Calculated properties

According to r2SCAN+rVV10, Ag2 Ba6 Zn1 (space group Fmmm, no. 69) has an exfoliation energy of 46.4 meV/Å², a layer exfoliation energy (ΔE_exf) of 260 meV per atom, a monolayer density of states at the Fermi level of 0.86 per eV per atom, a monolayer work function of 2.87 eV and a monolayer total magnetic moment of 2.45 μB per formula unit. At the r2SCAN+rVV10 level, F8 Ga1 Zn2 (space group P1̄, no. 2) (remark: The free layer's work function lies outside the usual range, so it may be wrong) shows an exfoliation energy of 16.7 meV/Å², a layer exfoliation energy (ΔE_exf) of 45 meV per atom, a monolayer density of states at the Fermi level of 0.38 per eV per atom and a monolayer work function of 9.95 eV. At the r2SCAN+rVV10 level, Ta2 Te6 V1 (space group C2/m, no. 12) shows an exfoliation energy of 21.4 meV/Å², a layer exfoliation energy (ΔE_exf) of 86 meV per atom, an exfoliation energy relative to a lower-energy bulk stacking of 22.4 meV/Å², a monolayer density of states at the Fermi level of 0.35 per eV per atom and a monolayer work function of 4.85 eV. According to r2SCAN+rVV10, Co1 Y1 (space group R3̄m, no. 166) has an exfoliation energy of 104.7 meV/Å², a layer exfoliation energy (ΔE_exf) of 343 meV per atom, a monolayer density of states at the Fermi level of 0.90 per eV per atom, a monolayer work function of 3.05 eV and a monolayer total magnetic moment of 1.9 μB per formula unit. According to r2SCAN+rVV10, BaCaNi3 (space group P3m1) has an exfoliation energy of 50.2 meV/Å², a layer exfoliation energy (ΔE_exf) of 143 meV per atom, a monolayer density of states at the Fermi level of 0.79 per eV per atom, a vacuum level difference between the two sides of the monolayer of 0.35 eV and a monolayer total magnetic moment of 1.12 μB per formula unit. According to r2SCAN+rVV10, ordered SnSe₀.₅S₁.₅ (space group Cm, no. 8) has an exfoliation energy of 16.2 meV/Å², a layer exfoliation energy (ΔE_exf) of 64 meV per atom and a vacuum level difference between the two sides of the monolayer of 0.18 eV. According to r2SCAN+rVV10, Ge1 S3 Si1 (space group P2₁/c, no. 14) has an exfoliation energy of 17.0 meV/Å², a layer exfoliation energy (ΔE_exf) of 59 meV per atom, a monolayer ionization energy of 6.11 eV and a depth of the monolayer conduction band minimum below the vacuum level of 3.31 eV. According to r2SCAN+rVV10, GeAs2Te4 (space group R-3m) has an exfoliation energy of 21.0 meV/Å², a layer exfoliation energy (ΔE_exf) of 43 meV per atom and a monolayer ionization energy of 4.84 eV. At the r2SCAN+rVV10 level, As1 Ca1 I1 Zn1 (space group R3̄m, no. 166) shows an exfoliation energy of 13.1 meV/Å², a layer exfoliation energy (ΔE_exf) of 25 meV per atom, an exfoliation energy relative to a lower-energy bulk stacking of 13.4 meV/Å² and a monolayer ionization energy of 5.57 eV. According to r2SCAN+rVV10, vanadium disulfide (space group P6₃/mmc, no. 194) has an exfoliation energy of 21.7 meV/Å², a layer exfoliation energy (ΔE_exf) of 63 meV per atom, a monolayer ionization energy of 6.30 eV and a depth of the monolayer conduction band minimum below the vacuum level of 5.82 eV. According to r2SCAN+rVV10, C₂₂H₂₄O₁₆Pr₂ (space group P1̄, no. 2) (remark: 4f levels left out) has an exfoliation energy of 23.5 meV/Å², a layer exfoliation energy (ΔE_exf) of 26 meV per atom, a monolayer ionization energy of 6.45 eV and a depth of the monolayer conduction band minimum below the vacuum level of 2.57 eV. At the r2SCAN+rVV10 level, Cl7 O1 Sc3 (space group P3m1, no. 156) shows an exfoliation energy of 11.7 meV/Å², a layer exfoliation energy (ΔE_exf) of 46 meV per atom, a vacuum level difference between the two sides of the monolayer of 0.15 eV and a layer height h from lowest to highest nucleus of 2.86 Å. At the r2SCAN+rVV10 level, K1 Li1 O2 Pb1 (space group C2/m, no. 12) shows an exfoliation energy of 19.9 meV/Å², a layer exfoliation energy (ΔE_exf) of 46 meV per atom and an exfoliation energy relative to a lower-energy bulk stacking of 20.1 meV/Å². At the r2SCAN+rVV10 level, Ga1 S2 (space group P1̄, no. 2) shows an exfoliation energy of 16.3 meV/Å², a layer exfoliation energy (ΔE_exf) of 74 meV per atom, a monolayer ionization energy of 5.33 eV, a depth of the monolayer conduction band minimum below the vacuum level of 3.64 eV and a layer height h from lowest to highest nucleus of 2.78 Å. At the r2SCAN+rVV10 level, Nb2 Pd1 S4 Se2 (space group C2/m, no. 12) shows an exfoliation energy of 22.1 meV/Å², a layer exfoliation energy (ΔE_exf) of 75 meV per atom, a monolayer density of states at the Fermi level of 0.17 per eV per atom, a band overlap energy of an isolated layer of 0.26 eV and a monolayer work function of 5.56 eV. At the r2SCAN+rVV10 level, Cd₂ZrF₈·6H₂O (space group C2/c, no. 15) shows an exfoliation energy of 43.6 meV/Å², a layer exfoliation energy (ΔE_exf) of 70 meV per atom, an E_exf (unrelaxed layer) of 56.0 meV/Å² and a monolayer ionization energy of 7.38 eV. At the r2SCAN+rVV10 level, In1 S3 Sc1 (space group P2₁/m, no. 11) shows an exfoliation energy of 17.0 meV/Å², a layer exfoliation energy (ΔE_exf) of 43 meV per atom, an E_exf (unrelaxed layer) of 21.5 meV/Å² and a monolayer ionization energy of 6.80 eV. At the r2SCAN+rVV10 level, MgMo6Te6 (space group C2/m) shows an exfoliation energy of 20.9 meV/Å², a layer exfoliation energy (ΔE_exf) of 66 meV per atom, a monolayer density of states at the Fermi level of 0.16 per eV per atom, a band overlap energy of an isolated layer of 0.17 eV and a monolayer work function of 4.44 eV. According to r2SCAN+rVV10, H2 Na1 O2 P1 (space group C2/m, no. 12) has an exfoliation energy of 8.3 meV/Å², a layer exfoliation energy (ΔE_exf) of 25 meV per atom, a monolayer ionization energy of 6.63 eV, a depth of the monolayer conduction band minimum below the vacuum level of 0.76 eV and a layer height h from lowest to highest nucleus of 5.20 Å. At the r2SCAN+rVV10 level, Ca1 La1 Rh1 (space group P3m1, no. 156) shows an exfoliation energy of 51.8 meV/Å², a layer exfoliation energy (ΔE_exf) of 247 meV per atom, an exfoliation energy relative to a lower-energy bulk stacking of 53.8 meV/Å², a monolayer density of states at the Fermi level of 0.98 per eV per atom and a vacuum level difference between the two sides of the monolayer of 0.03 eV. According to r2SCAN+rVV10, C₁₂H₈N₂NaO₈P (space group P1̄, no. 2) has an exfoliation energy of 15.8 meV/Å², a layer exfoliation energy (ΔE_exf) of 16 meV per atom, a monolayer ionization energy of 6.10 eV and a depth of the monolayer conduction band minimum below the vacuum level of 3.38 eV. At the r2SCAN+rVV10 level, Ca3Cu2Br8 (space group C2/m) shows an exfoliation energy of 12.1 meV/Å², a layer exfoliation energy (ΔE_exf) of 55 meV per atom, a monolayer ionization energy of 6.00 eV, a depth of the monolayer conduction band minimum below the vacuum level of 3.09 eV and a layer height h from lowest to highest nucleus of 3.35 Å. According to r2SCAN+rVV10, NiCrSe4 (space group P2/m) has an exfoliation energy of 27.2 meV/Å², a layer exfoliation energy (ΔE_exf) of 99 meV per atom, an E_exf (unrelaxed layer) of 37.2 meV/Å², a monolayer density of states at the Fermi level of 0.28 per eV per atom and a monolayer work function of 5.76 eV. According to r2SCAN+rVV10, Cl6 Cu2 Os1 (space group R3̄, no. 148) has an exfoliation energy of 19.4 meV/Å², a layer exfoliation energy (ΔE_exf) of 71 meV per atom and a monolayer ionization energy of 5.86 eV. According to r2SCAN+rVV10, F1 Ir1 S1 (space group R3m, no. 160) has an exfoliation energy of 23.6 meV/Å², a layer exfoliation energy (ΔE_exf) of 76 meV per atom, an exfoliation energy relative to a lower-energy bulk stacking of 26.3 meV/Å² and a vacuum level difference between the two sides of the monolayer of 0.93 eV. According to r2SCAN+rVV10, GdYCBr2 (space group P3m1) has an exfoliation energy of 14.9 meV/Å², a layer exfoliation energy (ΔE_exf) of 37 meV per atom, an exfoliation energy relative to a lower-energy bulk stacking of 15.2 meV/Å² and a vacuum level difference between the two sides of the monolayer of 0.18 eV. According to r2SCAN+rVV10, Ba2 O4 Ta1 (space group I4/mmm, no. 139) has an exfoliation energy of 33.8 meV/Å², a layer exfoliation energy (ΔE_exf) of 76 meV per atom, a monolayer density of states at the Fermi level of 0.26 per eV per atom, a monolayer work function of 2.80 eV and a monolayer total magnetic moment of 0.50 μB per formula unit. At the r2SCAN+rVV10 level, platinum monobromide (space group R3̄m, no. 166) shows an exfoliation energy of 19.1 meV/Å², a layer exfoliation energy (ΔE_exf) of 56 meV per atom and a monolayer ionization energy of 5.73 eV. At the r2SCAN+rVV10 level, calcium triflate (space group R3̄, no. 148) shows an exfoliation energy of 8.3 meV/Å², a layer exfoliation energy (ΔE_exf) of 12 meV per atom, a monolayer ionization energy of 8.27 eV and a depth of the monolayer conduction band minimum below the vacuum level of 0.90 eV. At the r2SCAN+rVV10 level, La1 Ru1 Y1 (space group I4mm, no. 107) shows an exfoliation energy of 94.5 meV/Å², a layer exfoliation energy (ΔE_exf) of 373 meV per atom, a monolayer density of states at the Fermi level of 0.71 per eV per atom, a vacuum level difference between the two sides of the monolayer of 0.09 eV and a monolayer total magnetic moment of 0.50 μB per formula unit. At the r2SCAN+rVV10 level, lead phosphate (space group C2/c, no. 15) shows an exfoliation energy of 42.9 meV/Å², a layer exfoliation energy (ΔE_exf) of 88 meV per atom and an E_exf (unrelaxed layer) of 51.9 meV/Å². At the r2SCAN+rVV10 level, iridium ditelluride (space group P3̄m1, no. 164) shows an exfoliation energy of 47.7 meV/Å², a layer exfoliation energy (ΔE_exf) of 214 meV per atom, a monolayer density of states at the Fermi level of 0.81 per eV per atom, a monolayer work function of 5.13 eV and a layer height h from lowest to highest nucleus of 2.95 Å.